Relaxed structures from a DFT study of these cases:
- a 2-atom Mn cluster on α-cristobalite SiO2(101) with 2.4 OSiMe3 and 2.4 OH per nm²
- a single Mn adatom on α-cristobalite SiO2(101) with 2.4 OSiMe3 and 2.4 OH per nm²
- a 3-atom Mn cluster on α-cristobalite SiO2(101) with 2.4 OSiMe3 and 2.4 OH per nm²
- a 4-atom Mn cluster on α-cristobalite SiO2(101) with 2.4 OSiMe3 and 2.4 OH per nm²
- a 5-atom Mn cluster on α-cristobalite SiO2(101) with 2.4 OSiMe3 and 2.4 OH per nm²
- a 6-atom Mn cluster on α-cristobalite SiO2(101) with 2.4 OSiMe3 and 2.4 OH per nm²

They can include metastable forms and reference structures, such as a clean host or a free molecule. Learned potentials proposed many of the starting structures, and made any amorphous part.

A slab (C12H48Mn5O64Si36, net moment 13 μB), relaxed in r2SCAN+rVV10 with the first 40 atoms held:
165
Lattice="12.8567 0 0 -2.0524 12.6918 0 0 0 30.6" pbc="T T F"
H 7.08 2.814 2
H 3.353 5.987 2
H -0.375 9.16 2
H 8.755 12.333 2
H 1.73 0.184 2.474
H 10.859 3.357 2.474
H 7.132 6.53 2.474
H 3.405 9.703 2.474
O 5.86 1.102 3.332
O 2.133 4.275 3.332
O 11.262 7.448 3.332
O 7.535 10.621 3.332
Si 6.589 2.542 3.355
Si 2.862 5.715 3.355
Si -0.866 8.888 3.355
Si 8.264 12.061 3.355
Si 2.254 0.294 3.843
O 9.266 0.518 3.774
Si 11.383 3.467 3.843
O 5.539 3.691 3.774
Si 7.656 6.64 3.843
O 1.812 6.864 3.774
Si 3.929 9.813 3.843
O 10.942 10.037 3.774
O 0 2.816 3.898
O 9.129 5.989 3.898
O 5.402 9.162 3.898
O 1.675 12.335 3.898
Si 5.232 0.017 4.345
O 2.383 1.84 4.29
Si 1.505 3.19 4.345
O 11.512 5.013 4.29
Si 10.634 6.363 4.345
O 7.785 8.186 4.29
Si 6.907 9.536 4.345
O 4.058 11.358 4.29
O 7.806 2.577 4.414
O 4.078 5.75 4.414
O 0.351 8.923 4.414
O 9.48 12.096 4.414
Si 9.106 1.728 4.827
Si 5.373 4.892 4.848
Si 1.647 8.063 4.846
O 10.414 2.672 4.864
O 6.681 5.841 4.865
O 2.951 9.018 4.869
Si 10.775 11.237 4.854
O -0.769 12.181 4.867
O 5.306 0.604 5.848
O 1.589 3.807 5.835
O 10.711 7.002 5.828
O 6.886 10.128 5.866
O 8.885 1.145 6.304
O 5.137 4.3 6.33
O 1.423 7.466 6.328
O 10.535 10.675 6.35
O 9.439 5.126 7.093
O 0.47 1.872 7.197
Si 4.803 0.222 7.328
Si 1.095 3.361 7.302
Si 10.17 6.559 7.283
O 5.719 8.294 7.316
O 2.051 11.447 7.278
Si 6.426 9.748 7.38
O 11.057 0.646 7.724
O 3.692 1.297 7.78
Si 9.571 1.26 7.753
O 7.277 3.753 7.767
O -0.051 4.386 7.788
Si 5.783 4.363 7.81
O 3.527 6.907 7.841
Si 2.028 7.487 7.823
O 9.097 7.64 7.801
O -0.201 10.136 7.794
Si -1.712 10.716 7.847
O 5.388 10.834 7.994
Si 8.783 4.141 8.202
Si 12.541 0.955 8.282
O 9.662 2.788 8.283
Si 1.305 10.416 8.259
O 6.004 0.252 8.4
O 2.301 3.421 8.374
O 5.875 5.885 8.354
O 11.375 6.492 8.354
Si 5.017 7.267 8.36
O 2.082 9.018 8.379
O 7.693 9.753 8.383
O -1.616 12.222 8.436
O 8.646 0.398 8.729
Si 3.569 2.522 8.833
O 4.889 3.458 8.803
Si -0.201 5.622 8.821
O 1.102 6.585 8.779
O 10.268 9.79 8.83
Si 8.944 8.852 8.865
Si 5.282 12.168 8.908
O 12.54 1.674 9.733
O 8.855 4.844 9.66
H 12.316 2.611 9.8
H 8.32 5.627 9.823
O 5.065 7.904 9.834
O 1.342 11.013 9.812
H 1.065 11.926 9.977
O 3.364 1.874 10.287
O -0.374 4.993 10.293
O 8.731 8.232 10.325
H 4.289 8.17 10.37
O 5.225 11.959 10.509
H 6.828 2.158 10.745
H 8.557 2.491 10.714
H 8.142 11.744 10.757
H -0.07 7.824 10.878
H 11.016 7.75 10.893
H 10.493 0.772 10.966
H 6.489 6.201 10.96
H 6.228 9.721 11.125
H 3.016 4.805 11.165
C 7.765 2.017 11.293
C 7.941 12.599 11.406
H 4.694 4.356 11.491
C -0.944 7.498 11.457
Mn 1.962 9.849 11.507
Si 8.155 0.211 11.592
C 3.664 4.232 11.835
H 9.803 4.78 11.766
Si -0.736 5.676 11.784
C 7.098 6.393 11.845
Si 7.953 8.049 11.79
Si 3.234 2.42 11.863
H 0.745 2.534 11.901
H 7.782 5.558 12.006
C 6.768 9.443 12.028
H 7.684 2.568 12.233
H 1.344 0.93 12.303
C 1.522 2 12.447
C 10.663 4.724 12.431
H -0.938 8.076 12.383
H 7.31 10.31 12.405
H 8.42 12.403 12.369
H 10.955 3.67 12.503
H 5.481 1.722 12.577
H 1.582 5.915 12.578
H 6.405 6.412 12.694
H 4.312 0.406 12.8
H 3.591 4.678 12.831
H 6.03 9.15 12.788
C 4.464 1.489 12.888
C 0.667 5.464 12.974
Mn 3.013 7.968 12.966
H 9.781 9.054 13.138
Mn 3.743 10.496 13.138
H 0.878 4.426 13.226
H 9.845 7.291 13.247
C 9.175 8.146 13.189
C 5.585 12.47 13.339
H 10.369 5.046 13.433
H 1.41 2.21 13.514
H 6.591 0.017 13.557
H 5.809 11.438 13.637
H 4.366 1.748 13.946
H 0.425 5.999 13.898
H 8.225 0.403 14.022
H 8.604 8.183 14.123
Mn 1.355 9.849 14.117
Mn 3.591 9.077 15.263

A slab (C12H48Mn5O64Si36, net moment 5 μB), relaxed in r2SCAN+rVV10 with the first 40 atoms held:
165
Lattice="12.8567 0 0 -2.0524 12.6918 0 0 0 30.6" pbc="T T F"
H 7.08 2.814 2
H 3.353 5.987 2
H -0.375 9.16 2
H 8.755 12.333 2
H 1.73 0.184 2.474
H 10.859 3.357 2.474
H 7.132 6.53 2.474
H 3.405 9.703 2.474
O 5.86 1.102 3.332
O 2.133 4.275 3.332
O 11.262 7.448 3.332
O 7.535 10.621 3.332
Si 6.589 2.542 3.355
Si 2.862 5.715 3.355
Si -0.866 8.888 3.355
Si 8.264 12.061 3.355
Si 2.254 0.294 3.843
O 9.266 0.518 3.774
Si 11.383 3.467 3.843
O 5.539 3.691 3.774
Si 7.656 6.64 3.843
O 1.812 6.864 3.774
Si 3.929 9.813 3.843
O 10.942 10.037 3.774
O 0 2.816 3.898
O 9.129 5.989 3.898
O 5.402 9.162 3.898
O 1.675 12.335 3.898
Si 5.232 0.017 4.345
O 2.383 1.84 4.29
Si 1.505 3.19 4.345
O 11.512 5.013 4.29
Si 10.634 6.363 4.345
O 7.785 8.186 4.29
Si 6.907 9.536 4.345
O 4.058 11.358 4.29
O 7.806 2.577 4.414
O 4.078 5.75 4.414
O 0.351 8.923 4.414
O 9.48 12.096 4.414
Si 9.102 1.724 4.836
Si 5.375 4.892 4.838
Si 1.643 8.057 4.842
O 10.411 2.671 4.867
O 6.681 5.845 4.866
O 2.954 9.005 4.867
Si 10.782 11.239 4.851
O -0.775 12.197 4.865
O 5.294 0.733 5.788
O 1.582 3.803 5.842
O 10.691 6.986 5.847
O 6.889 10.115 5.867
O 8.877 1.144 6.321
O 5.155 4.284 6.312
O 1.406 7.401 6.306
O 10.606 10.656 6.345
O 2.074 11.497 7.006
Si 4.783 0.265 7.244
O 9.592 5.105 7.246
O 0.373 2.025 7.308
Si 10.23 6.59 7.346
Si 1.137 3.451 7.352
O 5.766 8.256 7.357
Si 6.442 9.721 7.376
O 11.051 0.599 7.719
O 7.359 3.756 7.689
Si 2.116 7.565 7.742
Si 9.558 1.194 7.778
O 3.686 1.297 7.811
Si 5.851 4.33 7.763
O 3.562 6.857 7.75
O -0.088 10.182 7.829
Si -1.601 10.743 7.828
O 0.134 4.614 7.858
O 9.135 7.64 7.899
O 5.355 10.77 7.965
O 2.274 9.122 8.103
O 6.047 0.292 8.244
Si 1.465 10.535 8.166
Si 12.522 0.954 8.296
Si 8.829 4.098 8.256
O 5.937 5.843 8.327
Si 5.038 7.193 8.345
O 9.659 2.709 8.362
O 2.375 3.445 8.386
O 11.462 6.633 8.399
O 7.721 9.784 8.362
O -1.542 12.276 8.355
O 8.648 0.289 8.751
Si 3.637 2.532 8.849
O 4.99 3.418 8.764
O 10.329 9.842 8.795
Si 5.222 12.129 8.824
Si -0.098 5.816 8.904
O 1.18 6.863 8.904
Si 8.997 8.931 8.874
O 1.73 11.266 9.565
O 8.807 4.738 9.749
O 12.453 1.55 9.806
H 11.958 2.366 9.925
H 8.147 5.41 9.948
O 4.986 7.684 9.874
H 7.873 2.214 10.324
H 4.192 8.148 10.257
O 3.499 2.021 10.362
O -0.255 5.22 10.385
O 8.783 8.466 10.398
O 4.946 11.845 10.411
H 6.127 9.721 10.807
H 6.23 2.022 10.937
H 2.16 4.851 10.903
H 3.926 4.882 10.887
Mn 1.369 8.207 10.898
H 7.819 11.764 11.029
H 10.272 3.349 11.112
Mn 3.036 10.34 11.076
Mn 0.458 11.018 11.082
C 7.284 1.893 11.183
H 10.049 0.8 11.274
H 6.646 6.335 11.272
H 10.466 6.974 11.431
C 3.05 4.584 11.474
Si 7.691 0.133 11.624
C 7.498 12.599 11.654
H 0.863 1.871 11.822
Si 3.193 2.754 11.826
Si 7.922 8.345 11.815
C 6.412 9.414 11.81
C 10.968 3.436 11.949
Si 11.955 5.013 11.9
Mn -0.957 9.06 11.923
H 11.6 2.548 12.001
H 7.529 2.567 12.008
H 8.191 5.832 12.01
C 7.392 6.571 12.04
H 5.558 8.882 12.236
C 10.886 6.478 12.311
H 1.862 11.322 12.341
H 3.063 5.182 12.387
H 6.594 10.303 12.408
H 2.027 0.767 12.541
C 1.724 1.822 12.488
H 7.866 12.42 12.668
H 5.435 3.175 12.834
H 10.362 3.439 12.861
H 11.534 7.157 12.892
H 9.292 10.046 12.942
H 10.065 6.209 12.977
H 6.879 6.468 13.001
Mn 1.366 9.588 13.036
H 4.901 1.514 13.148
C 4.571 2.549 13.057
H 1.067 4.179 13.221
C 0.37 5.009 13.249
C 8.971 9.032 13.206
H 3.771 12.271 13.176
C 4.86 12.335 13.241
H 0.929 5.948 13.26
H 1.424 2.111 13.496
H 9.845 8.457 13.511
H 5.219 11.375 13.614
H 7.153 0.404 13.99
H 4.183 2.856 14.034
H 8.341 9.133 14.096
H -0.182 4.95 14.193

A slab (C12H48Mn5O64Si36, net moment 13 μB), relaxed in PBEsol with the first 40 atoms held:
165
Lattice="12.8567 0 0 -2.0524 12.6918 0 0 0 30.6" pbc="T T F"
H 7.08 2.814 2
H 3.353 5.987 2
H -0.375 9.16 2
H 8.755 12.333 2
H 1.73 0.184 2.474
H 10.859 3.357 2.474
H 7.132 6.53 2.474
H 3.405 9.703 2.474
O 5.86 1.102 3.332
O 2.133 4.275 3.332
O 11.262 7.448 3.332
O 7.535 10.621 3.332
Si 6.589 2.542 3.355
Si 2.862 5.715 3.355
Si -0.866 8.888 3.355
Si 8.264 12.061 3.355
Si 2.254 0.294 3.843
O 9.266 0.518 3.774
Si 11.383 3.467 3.843
O 5.539 3.691 3.774
Si 7.656 6.64 3.843
O 1.812 6.864 3.774
Si 3.929 9.813 3.843
O 10.942 10.037 3.774
O 0 2.816 3.898
O 9.129 5.989 3.898
O 5.402 9.162 3.898
O 1.675 12.335 3.898
Si 5.232 0.017 4.345
O 2.383 1.84 4.29
Si 1.505 3.19 4.345
O 11.512 5.013 4.29
Si 10.634 6.363 4.345
O 7.785 8.186 4.29
Si 6.907 9.536 4.345
O 4.058 11.358 4.29
O 7.806 2.577 4.414
O 4.078 5.75 4.414
O 0.351 8.923 4.414
O 9.48 12.096 4.414
Si 9.107 1.725 4.842
O 10.42 2.671 4.882
Si 5.376 4.89 4.862
O 6.687 5.843 4.881
Si 1.65 8.062 4.856
O 2.957 9.021 4.885
Si 10.779 11.236 4.866
O -0.763 12.184 4.882
O 1.582 3.809 5.847
O 10.712 6.997 5.839
O 5.297 0.605 5.859
O 6.895 10.121 5.878
O 8.871 1.147 6.328
O 1.423 7.467 6.346
O 5.143 4.304 6.355
O 10.551 10.678 6.374
O 9.446 5.127 7.143
O 0.497 1.869 7.238
Si 1.11 3.369 7.332
Si 10.183 6.564 7.31
O 2.082 11.455 7.346
Si 4.826 0.239 7.361
O 5.723 8.305 7.365
Si 6.443 9.756 7.404
O 11.073 0.639 7.703
O 3.711 1.309 7.836
Si 9.587 1.263 7.774
O 7.29 3.742 7.799
O -0.048 4.382 7.843
Si 5.798 4.374 7.84
O 3.544 6.889 7.849
Si 2.046 7.487 7.842
O 9.104 7.65 7.827
O -0.176 10.145 7.836
Si -1.694 10.725 7.878
O 5.404 10.855 8.006
Si 12.541 0.96 8.317
O 9.69 2.788 8.323
Si 8.793 4.138 8.258
Si 1.331 10.416 8.323
O 6.051 0.301 8.416
O 2.324 3.449 8.403
O 5.909 5.896 8.394
O 11.393 6.515 8.385
Si 5.023 7.268 8.411
O 2.12 9.016 8.414
O 7.711 9.775 8.416
O -1.607 12.229 8.49
O 8.696 0.4 8.795
O 1.126 6.592 8.818
Si 3.584 2.542 8.889
O 4.909 3.481 8.859
Si -0.186 5.636 8.87
Si 8.96 8.86 8.902
O 10.293 9.795 8.871
Si 5.311 12.183 8.937
O 8.859 4.801 9.743
O 12.483 1.67 9.778
H 12.282 2.624 9.822
H 8.314 5.589 9.916
O 5.047 7.862 9.91
O 1.369 10.98 9.896
H 1.131 11.912 10.074
O 3.368 1.908 10.356
O -0.363 5.034 10.36
H 4.254 8.194 10.416
O 8.757 8.245 10.373
O 5.212 11.936 10.539
H 8.323 2.498 10.853
H 0.04 7.912 10.902
H 11.104 7.861 10.922
H 6.597 2.098 11.005
H 8.139 11.791 11.02
H 6.444 6.288 11.148
H 6.302 9.774 11.144
H 10.387 0.855 11.171
H 3.228 4.851 11.317
C 7.583 1.977 11.481
C -0.847 7.601 11.489
Mn 2.006 9.867 11.545
C 7.856 12.665 11.625
Si 8.05 0.181 11.706
H 4.851 4.251 11.74
Si -0.654 5.784 11.849
Si 3.206 2.429 11.95
H 0.728 2.77 11.889
H 9.88 4.899 11.897
Si 8.005 8.096 11.866
C 3.784 4.2 12.012
H 7.871 5.583 12.004
C 7.17 6.431 11.964
C 6.778 9.463 12.085
H 1.164 1.092 12.274
H -0.824 8.195 12.418
C 1.436 2.146 12.451
H 7.557 2.501 12.451
H 1.716 6.012 12.516
H 7.276 10.329 12.545
C 10.747 4.879 12.574
H 8.288 12.531 12.63
H 11.03 3.824 12.724
H 5.359 1.556 12.778
Mn 3.055 8.086 12.79
H 5.97 9.125 12.77
H 4.092 0.292 12.891
H 6.589 6.411 12.903
Mn 3.729 10.574 12.924
C 4.3 1.373 13.016
H 3.675 4.622 13.023
C 0.802 5.598 12.987
H 9.844 9.187 13.137
C 9.263 8.255 13.232
H 1.006 4.562 13.291
H 9.967 7.414 13.286
C 5.382 12.304 13.393
H 1.309 2.346 13.527
H 10.456 5.283 13.557
H 5.58 11.231 13.641
H 4.323 12.571 13.606
H 0.614 6.199 13.894
Mn 1.412 9.889 13.897
H 4.144 1.618 14.079
H 8.01 0.153 14.168
H 8.716 8.299 14.188
Mn 3.556 9.185 15.009

A slab (C12H48Mn5O64Si36, net moment 13 μB), relaxed in rev-vdW-DF2 with the first 40 atoms held:
165
Lattice="12.8567 0 0 -2.0524 12.6918 0 0 0 30.6" pbc="T T F"
H 7.08 2.814 2
H 3.353 5.987 2
H -0.375 9.16 2
H 8.755 12.333 2
H 1.73 0.184 2.474
H 10.859 3.357 2.474
H 7.132 6.53 2.474
H 3.405 9.703 2.474
O 5.86 1.102 3.332
O 2.133 4.275 3.332
O 11.262 7.448 3.332
O 7.535 10.621 3.332
Si 6.589 2.542 3.355
Si 2.862 5.715 3.355
Si -0.866 8.888 3.355
Si 8.264 12.061 3.355
Si 2.254 0.294 3.843
O 9.266 0.518 3.774
Si 11.383 3.467 3.843
O 5.539 3.691 3.774
Si 7.656 6.64 3.843
O 1.812 6.864 3.774
Si 3.929 9.813 3.843
O 10.942 10.037 3.774
O 0 2.816 3.898
O 9.129 5.989 3.898
O 5.402 9.162 3.898
O 1.675 12.335 3.898
Si 5.232 0.017 4.345
O 2.383 1.84 4.29
Si 1.505 3.19 4.345
O 11.512 5.013 4.29
Si 10.634 6.363 4.345
O 7.785 8.186 4.29
Si 6.907 9.536 4.345
O 4.058 11.358 4.29
O 7.806 2.577 4.414
O 4.078 5.75 4.414
O 0.351 8.923 4.414
O 9.48 12.096 4.414
Si 9.107 1.723 4.846
O 10.422 2.672 4.891
Si 5.373 4.887 4.867
O 6.688 5.842 4.892
Si 1.647 8.059 4.864
O 2.96 9.018 4.896
Si 10.776 11.232 4.874
O -0.761 12.181 4.893
O 1.59 3.814 5.846
O 10.715 7.011 5.838
O 5.312 0.612 5.858
O 6.886 10.133 5.881
O 8.868 1.129 6.327
O 5.126 4.285 6.355
O 1.403 7.456 6.352
O 10.529 10.661 6.379
O 9.425 5.126 7.104
O 0.459 1.87 7.216
Si 4.792 0.228 7.343
Si 1.083 3.37 7.321
Si 10.159 6.569 7.298
O 5.706 8.291 7.339
O 2.043 11.44 7.288
Si 6.411 9.756 7.403
O 11.056 0.601 7.74
Si 9.572 1.247 7.781
O 3.659 1.302 7.784
O 7.28 3.711 7.795
Si 5.784 4.345 7.843
O -0.079 4.398 7.801
O 9.067 7.654 7.808
O -0.199 10.095 7.835
O 3.522 6.861 7.852
Si 2.025 7.476 7.853
Si -1.711 10.702 7.887
O 5.355 10.845 8.013
Si 8.788 4.132 8.231
Si 12.538 0.946 8.316
O 9.694 2.784 8.309
Si 1.313 10.409 8.298
O 5.981 0.278 8.444
O 2.283 3.441 8.417
O 5.899 5.876 8.39
O 11.354 6.513 8.398
Si 5.01 7.252 8.391
O 2.119 9.013 8.415
O 7.669 9.773 8.436
O -1.59 12.217 8.478
O 8.642 0.405 8.786
O 1.094 6.59 8.835
Si 3.548 2.515 8.869
O 4.884 3.447 8.855
Si -0.22 5.624 8.864
Si 8.922 8.848 8.908
O 10.258 9.789 8.889
Si 5.263 12.176 8.954
O 8.858 4.835 9.701
O 12.511 1.671 9.775
H 12.288 2.619 9.833
H 8.361 5.661 9.838
O 5.035 7.886 9.88
O 1.351 11.033 9.853
H 1.098 11.969 9.998
O 3.333 1.836 10.322
O -0.395 4.976 10.34
H 4.232 8.146 10.399
O 8.707 8.189 10.364
O 5.201 11.957 10.564
H 6.757 2.161 10.829
H 8.495 2.529 10.812
H 8.153 11.789 10.844
H 10.998 7.749 10.922
H -0.076 7.841 10.944
H 10.477 0.828 11.099
H 6.432 6.188 11.092
H 6.23 9.718 11.105
H 3.013 4.805 11.197
C 7.7 2.031 11.385
H 4.69 4.314 11.536
C -0.964 7.502 11.507
C 7.923 12.633 11.512
Mn 1.939 9.929 11.573
Si 8.12 0.222 11.672
H 9.786 4.75 11.835
Si -0.752 5.676 11.844
Si 3.183 2.401 11.91
H 0.68 2.558 11.938
C 3.647 4.214 11.876
Si 7.93 8.045 11.855
C 7.088 6.375 11.953
C 6.723 9.439 12.043
H 7.788 5.537 12.071
H 1.255 0.926 12.32
H 7.604 2.574 12.339
H -0.979 8.084 12.44
H 7.25 10.311 12.45
C 1.452 1.998 12.479
C 10.649 4.716 12.51
H 8.384 12.42 12.49
H 10.948 3.66 12.619
H 1.585 5.928 12.644
H 5.423 1.715 12.701
H 6.438 6.388 12.845
Mn 2.964 8.058 12.808
H 5.935 9.147 12.764
H 4.252 0.373 12.868
H 3.58 4.663 12.879
C 4.39 1.464 12.971
C 0.659 5.483 13.045
Mn 3.63 10.557 13.09
H 9.758 9.122 13.171
H 0.863 4.443 13.328
C 9.154 8.206 13.259
H 9.833 7.352 13.363
C 5.535 12.448 13.418
H 10.348 5.074 13.507
H 6.537 0.012 13.641
H 1.347 2.198 13.557
H 5.74 11.396 13.689
H 4.244 1.718 14.034
H 0.408 6.045 13.96
Mn 1.253 9.84 13.97
H 8.191 0.357 14.123
H 8.57 8.283 14.192
Mn 3.401 9.058 15.116

A slab (C12H48Mn6O64Si36, net moment 26 μB), relaxed in r2SCAN+rVV10 with the first 40 atoms held:
166
Lattice="12.8567 0 0 -2.0524 12.6918 0 0 0 30.6" pbc="T T F"
H 7.08 2.814 2
H 3.353 5.987 2
H -0.375 9.16 2
H 8.755 12.333 2
H 1.73 0.184 2.474
H 10.859 3.357 2.474
H 7.132 6.53 2.474
H 3.405 9.703 2.474
O 5.86 1.102 3.332
O 2.133 4.275 3.332
O 11.262 7.448 3.332
O 7.535 10.621 3.332
Si 6.589 2.542 3.355
Si 2.862 5.715 3.355
Si -0.866 8.888 3.355
Si 8.264 12.061 3.355
Si 2.254 0.294 3.843
O 9.266 0.518 3.774
Si 11.383 3.467 3.843
O 5.539 3.691 3.774
Si 7.656 6.64 3.843
O 1.812 6.864 3.774
Si 3.929 9.813 3.843
O 10.942 10.037 3.774
O 0 2.816 3.898
O 9.129 5.989 3.898
O 5.402 9.162 3.898
O 1.675 12.335 3.898
Si 5.232 0.017 4.345
O 2.383 1.84 4.29
Si 1.505 3.19 4.345
O 11.512 5.013 4.29
Si 10.634 6.363 4.345
O 7.785 8.186 4.29
Si 6.907 9.536 4.345
O 4.058 11.358 4.29
O 7.806 2.577 4.414
O 4.078 5.75 4.414
O 0.351 8.923 4.414
O 9.48 12.096 4.414
Si 9.104 1.722 4.836
Si 5.376 4.892 4.846
Si 1.649 8.069 4.839
O 10.41 2.672 4.866
O 6.681 5.845 4.865
O 2.957 9.016 4.865
Si 10.778 11.235 4.854
O -0.774 12.191 4.865
O 5.274 0.628 5.84
O 1.52 3.801 5.849
O 10.674 6.999 5.829
O 6.937 10.155 5.842
O 8.885 1.124 6.313
O 5.176 4.299 6.332
O 1.434 7.486 6.324
O 10.591 10.642 6.346
O 9.617 5.063 7.223
O 5.883 8.223 7.25
Si 4.841 0.186 7.33
O 0.5 1.882 7.304
Si 10.255 6.546 7.318
Si 6.507 9.71 7.333
O 2.125 11.405 7.259
Si 1.128 3.369 7.358
O 11.101 0.583 7.654
O 7.376 3.766 7.713
O 3.64 6.936 7.671
Si 9.601 1.16 7.755
Si 5.866 4.324 7.793
Si 2.141 7.521 7.772
O -0.108 10.097 7.795
Si -1.617 10.67 7.83
O 3.738 1.217 7.897
O 9.142 7.56 7.902
O 5.397 10.72 7.934
O 0.022 4.368 7.989
O 6.121 0.235 8.31
Si 12.556 0.884 8.298
O 9.68 2.669 8.339
O 2.425 3.436 8.317
Si 8.87 4.063 8.256
O 11.542 6.595 8.284
Si 5.112 7.226 8.267
O 7.774 9.758 8.329
Si 1.391 10.416 8.316
O 5.922 5.835 8.384
O 2.211 9.022 8.378
O -1.552 12.18 8.411
O 8.734 0.232 8.738
O 5.008 3.385 8.778
O 1.288 6.58 8.753
O 10.344 9.747 8.806
Si 5.321 12.058 8.845
Si 3.644 2.518 8.852
Si -0.08 5.728 8.864
Si 8.999 8.855 8.864
O 12.456 1.488 9.799
O 8.886 4.678 9.757
O 5.066 7.841 9.769
O 1.433 11.036 9.815
H 12.082 2.366 9.917
H 8.41 5.499 9.909
H 4.664 8.706 9.893
H 1.018 11.89 9.974
H 0.028 8.476 10.344
O 3.398 2.026 10.36
O -0.301 5.405 10.423
O 8.712 8.347 10.358
O 5.142 11.67 10.394
H 7.66 2.093 10.65
H 11.197 8.225 10.782
H 5.956 1.726 10.927
H 3.864 5.024 11.092
C -0.638 8.152 11.149
H 9.84 0.272 11.394
C 6.953 1.66 11.364
H 0.922 3.639 11.418
H 6.384 9.887 11.388
H 6.898 6.042 11.483
H 2.28 6.863 11.518
H 5.25 4.064 11.615
Si -0.153 6.45 11.726
C 4.21 4.309 11.844
Si 5.38 12.597 11.766
Si 3.204 2.74 11.857
Si 8.09 8.148 11.872
H -0.507 8.878 11.963
H 0.886 2.002 12.077
C 1.385 2.972 12.145
H 8.537 5.669 12.059
H 5.672 8.466 12.148
C 7.698 6.356 12.162
C 6.54 9.127 12.154
C 7.184 12.61 12.236
H 6.978 2.29 12.258
C 1.603 6.559 12.319
H 7.571 11.639 12.544
H 1.971 5.629 12.748
H 10.569 5.687 12.738
H 3.263 11.768 12.682
H 4.188 4.813 12.813
H 9.678 9.785 12.764
H 3.385 0.578 13.024
H 10.283 8.104 13.014
H 9.396 0.614 13.065
H 1.203 3.376 13.145
C 11.612 5.745 13.055
H 1.64 7.329 13.1
C 9.408 8.761 13.066
H 6.58 9.627 13.123
C 4.291 11.809 13.055
H 4.91 1.46 13.159
C 3.828 1.571 13.154
H 7.302 6.244 13.176
H 11.935 4.729 13.297
H 4.612 10.786 13.258
H 11.664 6.34 13.972
H 4.283 12.355 14
H 3.525 1.918 14.147
H 9.004 8.768 14.084
Mn 0.998 10.441 14.187
Mn -1.489 9.695 14.393
Mn -0.788 12.097 15.044
Mn 0.305 8.751 16.002
Mn 1.14 11.224 16.753
Mn -1.51 10.399 16.891
